First-principles data

[DFT (r2SCAN)] Sr2MgCu4Sn3 (P-4m2): ε1 at 633 nm = -3.7, imaginary part of the relative permittivity at 633 nm = 11